formula; space group; case; method; remark; result
GaAlSb2; I-42d; (110) surface, 17.4 Å film; BLYP; -; E_vac − E_CBM 3.68 eV
MgPt₂In; -; (100)-oriented film, thickness ≈ 8 Å, indexed as {110} in the underlying tetragonal cell, Cd substituted for the outermost In; vdW-DF2; -; mean density of states in a window of roughly ±0.2 eV centred on E_F 0.394 states/eV per atom
tetragonal Sc₄NiCu₃; P4/mmm, No. 123; V_Sc⁰ center (8-fold site), 32-atom cell, chemical potentials of the pure elements; DFT-HSE06; doubtful: it includes the strain energy of another functional's geometry; ΔE_f 2.58 eV
orthorhombic Rb₂Co₂NiS₄; Fmmm, No. 69; V_Co⁰ center, cell size N_atoms = 36; DFT-PBEsol; -; "total magnetization of the cell 9 Bohr magnetons; maximum site-projected spin moment 1.110 Bohr magnetons"
InSb3S6; Cmc21; sheet, 1 layer; HSE06+D3; -; energy of cleavage 0.27 J m⁻²
monoclinic PbCdI₄; C2/m, No. 12; atomically thin sheet, 1L; HSE06+BSE; -; "exciton binding energy (lowest direct state) 1.029 eV; spectral position of the lowest-energy bright exciton 2.727 eV"
CoAlCl₆; -; Rh_Co center in a sheet, 1/4 substitution; PBEsol+U; -; E_vac − E_CBM 5.38 eV
monoclinic SrTeO₃; P2₁/c, No. 14; -; r2SCAN+rVV10; -; "computed width of the largest electronic gap close to E_F 4.042 eV; computed occupied-unoccupied gap 4.042 eV"
BeZn3Se4; R3m; Cl substituting for Se (site 4 of 4), 1 in 16; MACE-MPA-0 (machine-learned potential); -; energy of substitution 0.25 eV
VCo4Ga3; -; (100) film, about 8 Å thick ({110} on the underlying cubic axes), with Cu for the outermost Co; DFT-PBEsol; -; "average distance from each atom to its closest neighbor 2.424 angstrom; distance between the outermost atomic planes 6.465 angstrom; first-neighbor distance from a substitutional site to the film's host atoms 2.437 angstrom"
cubic ZnAl₅S₈; F4̄3m, No. 216; P_S center (next to 3 Al and 1 Zn), 1/32 substitution; DFT-r2SCAN; -; "cell parameter a 10.03 angstrom; average of the 4 shortest interatomic distances from the doping site 2.320 angstrom; lattice volume change on a per-atom basis 0.245 %"
rhombohedral Y₈As₃PS₄; R3̄m, No. 166; V_S⁰ center (site 2 of 2), cell size N_atoms = 32; DFT-HSE06; -; mean density of states in a window of roughly ±0.4 eV centred on E_F 0.294 states/eV per atom
tetragonal Al₂BP₂As; I4̄m2, No. 119; Ge_P center, 1/18 substitution; SOGGA; doubtful: it includes the strain energy of another functional's geometry; energy of substitution 1.42 eV
monoclinic KLaGeS₄; P2₁, No. 4; V_S⁰ center (site 4 of 4), 28-atom cell, chemical potentials of the pure elements; DFT-r2SCAN; -; ΔE_f 2.05 eV
trigonal In₅GaTeSe₅; P3m1, No. 156; Ga_In⁰ center (site 4 of 5), cell size N_atoms = 36; HSE06+D3(BJ); -; "computed width of the largest electronic gap close to E_F 0.897 eV; computed occupied-unoccupied gap 0.897 eV"
Cu2Bi2O2SSe; P4mm; -; MACE-MPA-0+D3(BJ) (machine-learned potential); -; ΔH_f -0.83 eV atom⁻¹